PdRu3Ge4 [Pm]; DFT (PBE); E_f -0.2 eV per atom
TaNbAsP [Pc]; PET-OMat-S (machine-learned potential); E_f -0.8 eV per atom